{"formula": "trigonal CaZn2P2", "sg": "P-3m1, trigonal", "case": "-3% biaxial strain parallel to (0001)", "xc": "TASK", "calculated band gap [eV]": 1.56}
{"formula": "tetragonal LuInN2", "sg": "I41/amd, tetragonal", "xc": "r2SCAN meta-GGA", "ρ [g/cm³]": 10.04, "mean NN distance [Å]": 2.320, "a-axis lattice constant [Å]": 4.756, "unit-cell parameter c [Å]": 9.290, "⟨dNN⟩ (Lu site, 6-fold coordination) [Å]": 2.361}
{"formula": "monoclinic ordered HgS0.75Te0.25", "sg": "Cm, monoclinic", "xc": "r2SCAN meta-GGA", "formation enthalpy [eV per atom]": -0.19}
{"formula": "rhombohedral PdAu2In4", "sg": "R-3m, rhombohedral", "xc": "DFT (PBEsol)", "bulk modulus B0 [GPa]": 86}
{"formula": "tetragonal AgMg2GaO4", "sg": "I-42m, tetragonal", "case": "strained +2.25% in shear between [001] and [100]", "xc": "DD-PBE0", "calculated band gap [eV]": 3.35}
{"formula": "orthorhombic TiNi3", "sg": "Fmmm, orthorhombic", "xc": "LAK", "mean density of states in a window of roughly ±0.4 eV centred on EF [states/eV per atom]": 0.872}
{"formula": "tetragonal Ag2CdO4", "sg": "I41/a, tetragonal", "xc": "r2SCAN meta-GGA", "lowest zone-center optical phonon frequency (negative if imaginary) [cm-1]": 93.68, "average κL at 300 K [W/(m·K)]": 6.543, "in-plane (⊥ c) lattice thermal conductivity at 300 K [W/(m·K)]": 6.686, "c-axis κ_lat at 300 K [W/(m·K)]": 6.256, "κl,avg (300 K, no isotope scattering) [W/(m·K)]": 6.600}
{"formula": "tetragonal MgAgP", "sg": "P4/nmm, tetragonal", "xc": "DFT (PBEsol)", "arithmetic mean of the Voigt and Reuss shear moduli [GPa]": 36.47, "VRH Young's modulus [GPa]": 96.16, "elastic constant C11 [GPa]": 139.3, "elastic constant C12 [GPa]": 45.39, "elastic constant C13 [GPa]": 71.90, "elastic constant C33 [GPa]": 142.7}
{"formula": "rhombohedral Sc2NO", "sg": "R-3m, rhombohedral", "xc": "DFT (PBEsol)", "formation enthalpy [eV per atom]": -2.68}
{"formula": "Ca3Sr3As4P2", "sg": "P-62m", "xc": "DFT-LDA", "remark": "doubtful: it includes the strain energy of another functional's geometry", "formation enthalpy [eV per atom]": -1.18}
{"formula": "tetragonal ordered LiCl0.5I0.5", "sg": "I-42d, tetragonal", "case": "-1.5% biaxial strain parallel to (001)", "xc": "DFT-LDA", "strain energy [meV per atom]": 0.586, "average in-plane stress (tensile positive) [GPa]": -0.267}
{"formula": "tetragonal Ta3CrMo2", "sg": "P4/mmm, tetragonal", "case": "with the lattice vectors of Ta3WMo2", "xc": "r2SCAN meta-GGA", "remark": "without LO-TO splitting", "ω_max(Γ) [cm-1]": 249}
{"formula": "NaIn2Br3", "sg": "Immm", "xc": "r2SCAN meta-GGA", "CBM effective mass [m_e]": 0.44}
{"formula": "monoclinic Rb2Ag2ThO4", "sg": "C2/m, monoclinic", "case": "with the lattice vectors of Rb2Na2ThO4", "xc": "r2SCAN+D4", "static dielectric constant κ": 11.5}
{"formula": "monoclinic Cu2InGaSe2Te2", "sg": "C2, monoclinic", "xc": "TM", "calculated direct band gap [eV]": 0.188}
{"formula": "trigonal Hf2PtSe6", "sg": "P-3m1, trigonal", "xc": "rVV10", "arithmetic mean of the Voigt and Reuss shear moduli [GPa]": 24.22, "VRH Young's modulus [GPa]": 60.11, "elastic constant C11 [GPa]": 120.5, "elastic constant C12 [GPa]": 29.87, "elastic constant C13 [GPa]": 15.54, "elastic constant C33 [GPa]": 39.44}
{"formula": "orthorhombic ordered AuTe0.5S0.5", "sg": "Cmc21, orthorhombic", "xc": "DFT (PBEsol)", "remark": "doubtful", "unit-cell edge length b [Å]": 12.17}
{"formula": "monoclinic BiSbSTeSe", "sg": "Cm, monoclinic", "xc": "r2SCAN+D3(BJ)", "calculated band gap [eV]": 0.37}
{"formula": "tetragonal SrCo2Pb2", "sg": "I4/mmm, tetragonal", "xc": "r2SCAN meta-GGA", "formation enthalpy [eV per atom]": 0.15}
{"formula": "cubic Au6MgAl", "sg": "Fm-3m, cubic", "xc": "HSE06 hybrid DFT", "remark": "without LO-TO splitting", "ω_max(Γ) [cm-1]": 217}
{"formula": "tetragonal YAgS2", "sg": "P-421m, tetragonal", "xc": "PET-MAD-S 1.6 (machine-learned potential)", "elastic constant C44 [GPa]": 30.98, "Voigt-Reuss-Hill Poisson ratio ν_VRH": 0.297, "polycrystalline longitudinal elastic wave velocity vl [km s⁻¹]": 4.816, "isotropic aggregate VS [km s⁻¹]": 2.589, "Debye temperature from elastic constants [K]": 307.5}
{"formula": "BaCa3S4", "sg": "Cmmm", "case": "+3% shear strain between [001] and [100]", "xc": "HSE06 hybrid DFT", "calculated band gap [eV]": 3.17}
{"formula": "hexagonal SnAs", "sg": "P63/mmc, hexagonal", "case": "with the lattice vectors of AlAs", "xc": "DFT-LDA", "mean density of states in a window of roughly ±0.2 eV centred on EF [states/eV per atom]": 0.272, "average vF [10⁵ m/s]": 10.01}
{"formula": "tetragonal VGeP", "sg": "I4mm, tetragonal", "xc": "GW (G0W0@PBEsol)", "calculated band gap [eV]": 0.00}
{"formula": "triclinic Sn2Pb3GeTe6", "sg": "P1, triclinic", "xc": "r2SCAN meta-GGA", "remark": "doubtful", "CBM effective mass [m_e]": 0.20}
{"formula": "orthorhombic NbMoAl", "sg": "Imma, orthorhombic", "xc": "DFT-LDA", "remark": "doubtful: it includes the strain energy of another functional's geometry", "formation enthalpy [eV per atom]": -0.13}
{"formula": "rhombohedral LiLuC2O6", "sg": "R-3, rhombohedral", "case": "+0.8% uniaxial deformation along [0001]", "xc": "DFT (PBEsol)", "static dielectric constant κ": 12.0}
{"formula": "rhombohedral Ge4SSeTe2", "sg": "R3m, rhombohedral", "case": "P = 3 GPa", "xc": "r2SCAN meta-GGA", "remark": "without LO-TO splitting", "ω_max(Γ) [cm-1]": 241}
{"formula": "Pb5Se4Te", "sg": "R-3m", "case": "at 2 GPa", "xc": "r2SCAN meta-GGA", "remark": "without LO-TO splitting", "ω_max(Γ) [cm-1]": 154}
{"formula": "monoclinic TaWGe2Si2", "sg": "C2/m, monoclinic", "xc": "DFT (PBEsol)", "lowest zone-center optical phonon frequency (negative if imaginary) [cm-1]": 134.7, "electron-phonon coupling parameter": 0.229, "electronic mean free path ℓ at 300 K [nm]": 12.46}
{"formula": "SrAu2Cd", "sg": "R-3m", "xc": "SCAN", "mean atomic volume [Å^3/atom]": 24.6}
{"formula": "cubic Co2FeAl", "sg": "Fm-3m, cubic", "lab value": "saturation moment per atom 1.23 μB (L2_1)", "xc": "DFT-LDA", "net spin moment [Bohr magnetons per atom]": 1.19}